DFT results

| Formula | Symmetry | Theory | Result |
|---|---|---|---|
| PbB4S7 | Pmn2_1 | r2SCAN meta-GGA | mean Bader charge (Pb) 1.15 e; mean Bader charge (B) 1.61 e; mean Bader charge (S) -1.08 e |
| Hf2CrB6 | P6/mmm | r2SCAN meta-GGA | field gradient Vzz (Hf) 9.37 ×10²¹ V/m²; field gradient's asymmetry (Hf) 0.00; quadrupole coupling size (Hf) 763 MHz; highest NQR line (Hf) 164 MHz; field gradient Vzz (Cr) 2.57 ×10²¹ V/m²; field gradient's asymmetry (Cr) 0.00 |
| Pt7InSi2 | I4/mmm | r2SCAN meta-GGA | states at Fermi level with spin-orbit coupling 0.29 per eV per atom |
| BaInCr2O8 | P-3 | r²SCAN+U | states at the Fermi level per eV per atom of its element (Ba 5d) 0.081; states at the Fermi level per eV per atom of its element (In 5s) 0.045; states at the Fermi level per eV per atom of its element (In 5p) 0.056; states at the Fermi level per eV per atom of its element (Cr 3d) 1.25; states at the Fermi level per eV per atom of its element (O 2p) 0.26 |
| Cs3Pu2Cl9 | R-3c | r²SCAN+U | mean Bader charge (Cs) 0.89 e; mean Bader charge (Pu) 2.02 e; mean Bader charge (Cl) -0.75 e |
| Tl4Sn5Sb8Se24 | C2/m | r²SCAN+rVV10 | electrons per atom (filled shells, Tl 6s) 1.9; band centre from the Fermi level (filled shells, Tl 6s) -4.92 eV; electrons per atom (filled shells, Tl 6p) 1.0; electrons per atom (filled shells, Sn 5s) 1.3; band centre from the Fermi level (filled shells, Sn 5s) -8.29 eV; electrons per atom (filled shells, Sn 5p) 2.1 |
| Cs2Ag2Se3 | C2/c | r²SCAN+rVV10 | computed least direct gap 0.75 eV |
| IrPSe | P21/c | r2SCAN meta-GGA | electron mass (along b) 0.60 m_e; electron mass (at 6° from a) 0.74 m_e; electron mass (at 6° from the normal to the ab plane) 1.3 m_e |